First-principles data

BaDy2O4 in Pnma, no. 62, at 600 K
functional: DFT (r2SCAN)
median mean free path of heat-carrying phonons: 17 nm
thermal-conductivity-weighted median phonon group velocity: 2.5 km s⁻¹
κ-weighted median phonon relaxation time: 6.1 ps

Zn2MnO3 in Cc, no. 9, at 300 K
functional: r2SCAN+U
median mean free path of heat-carrying phonons: 78 nm
thermal-conductivity-weighted median phonon group velocity: 3.0 km s⁻¹
κ-weighted median phonon relaxation time: 26 ps

Cu2BeSiTe4 in I-42m, no. 121, at 300 K
functional: r2SCAN+rVV10
median mean free path of heat-carrying phonons: 180 nm
thermal-conductivity-weighted median phonon group velocity: 2.0 km s⁻¹
κ-weighted median phonon relaxation time: 75 ps

La3CoO6 in Cmc21, at 300 K
functional: r2SCAN+U
median mean free path of heat-carrying phonons: 42 nm
thermal-conductivity-weighted median phonon group velocity: 2.5 km s⁻¹
κ-weighted median phonon relaxation time: 12 ps

MgMnTe2 in P-4m2, no. 115, at 300 K
functional: r2SCAN+rVV10
median mean free path of heat-carrying phonons: 230 nm
thermal-conductivity-weighted median phonon group velocity: 1.8 km s⁻¹
κ-weighted median phonon relaxation time: 110 ps

Tb3CuSnS7 in P63, at 600 K
functional: DFT (r2SCAN)
median mean free path of heat-carrying phonons: 11 nm
thermal-conductivity-weighted median phonon group velocity: 1.9 km s⁻¹
κ-weighted median phonon relaxation time: 5.0 ps

Nb2Te3 in C2/m, no. 12, at 300 K
functional: r2SCAN+rVV10
median mean free path of heat-carrying phonons: 23 nm
thermal-conductivity-weighted median phonon group velocity: 1.9 km s⁻¹
κ-weighted median phonon relaxation time: 10 ps

InAl2P3 in Cc, no. 9, at 300 K
functional: DFT (r2SCAN)
median mean free path of heat-carrying phonons: 540 nm
thermal-conductivity-weighted median phonon group velocity: 3.3 km s⁻¹
κ-weighted median phonon relaxation time: 140 ps

sanguite (KCuCl3), at 300 K
functional: r2SCAN+rVV10
median mean free path of heat-carrying phonons: 7.1 nm
thermal-conductivity-weighted median phonon group velocity: 1.7 km s⁻¹
κ-weighted median phonon relaxation time: 4.1 ps

norbergite-type Fe3BO6, at 300 K
functional: r2SCAN+U
median mean free path of heat-carrying phonons: 43 nm
thermal-conductivity-weighted median phonon group velocity: 4.0 km s⁻¹
κ-weighted median phonon relaxation time: 9.4 ps

Ba2YGaTe5 in Cmc21, no. 36, at 300 K
functional: r2SCAN+rVV10
median mean free path of heat-carrying phonons: 23 nm
thermal-conductivity-weighted median phonon group velocity: 1.4 km s⁻¹
κ-weighted median phonon relaxation time: 14 ps

Sn2GeSi in I-42d, no. 122, at 600 K
functional: DFT (r2SCAN)
median mean free path of heat-carrying phonons: 870 nm
thermal-conductivity-weighted median phonon group velocity: 2.5 km s⁻¹
κ-weighted median phonon relaxation time: 310 ps

Ag2GaAlSe4 in I-4, no. 82, at 300 K
functional: r2SCAN+rVV10
median mean free path of heat-carrying phonons: 4.4 nm
thermal-conductivity-weighted median phonon group velocity: 1.3 km s⁻¹
κ-weighted median phonon relaxation time: 3.9 ps

V3Rh in Pm-3n, at 600 K
functional: DFT (r2SCAN)
median mean free path of heat-carrying phonons: 28 nm
thermal-conductivity-weighted median phonon group velocity: 2.5 km s⁻¹
κ-weighted median phonon relaxation time: 13 ps

hexagonal YGaO3 in P63cm, no. 185, at 300 K
functional: DFT (r2SCAN)
median mean free path of heat-carrying phonons: 100 nm
thermal-conductivity-weighted median phonon group velocity: 3.9 km s⁻¹
κ-weighted median phonon relaxation time: 19 ps

ScSiSe3 in R-3, no. 148, at 300 K
functional: r2SCAN+rVV10
median mean free path of heat-carrying phonons: 77 nm
thermal-conductivity-weighted median phonon group velocity: 2.6 km s⁻¹
κ-weighted median phonon relaxation time: 23 ps

24R-SiC, at 300 K
functional: DFT (r2SCAN)
median mean free path of heat-carrying phonons: 620 nm
thermal-conductivity-weighted median phonon group velocity: 7.0 km s⁻¹
κ-weighted median phonon relaxation time: 98 ps

AlCr2VO6 in R3, no. 146, at 600 K
functional: r2SCAN+U
median mean free path of heat-carrying phonons: 26 nm
thermal-conductivity-weighted median phonon group velocity: 4.8 km s⁻¹
κ-weighted median phonon relaxation time: 4.6 ps

Ba2AgP in R-3m, no. 166, at 300 K
functional: r2SCAN+rVV10
median mean free path of heat-carrying phonons: 6.3 nm
thermal-conductivity-weighted median phonon group velocity: 1.4 km s⁻¹
κ-weighted median phonon relaxation time: 4.8 ps

ZnGa2SeS3 in P1, no. 1, at 600 K
functional: DFT (r2SCAN)
median mean free path of heat-carrying phonons: 67 nm
thermal-conductivity-weighted median phonon group velocity: 2.7 km s⁻¹
κ-weighted median phonon relaxation time: 24 ps

rhombohedral GdOF, at 300 K
functional: DFT (r2SCAN)
median mean free path of heat-carrying phonons: 24 nm
thermal-conductivity-weighted median phonon group velocity: 2.7 km s⁻¹
κ-weighted median phonon relaxation time: 8.9 ps

RbLaS2 in R-3m, no. 166, at 300 K
functional: r2SCAN+rVV10
median mean free path of heat-carrying phonons: 24 nm
thermal-conductivity-weighted median phonon group velocity: 2.1 km s⁻¹
κ-weighted median phonon relaxation time: 11 ps

Sr2Zr3O8 in C2/m, no. 12, at 300 K
functional: DFT (r2SCAN)
median mean free path of heat-carrying phonons: 55 nm
thermal-conductivity-weighted median phonon group velocity: 3.0 km s⁻¹
κ-weighted median phonon relaxation time: 16 ps

BaLa2WO7 in P21/c, no. 14, at 600 K
functional: DFT (r2SCAN)
median mean free path of heat-carrying phonons: 15 nm
thermal-conductivity-weighted median phonon group velocity: 2.4 km s⁻¹
κ-weighted median phonon relaxation time: 5.6 ps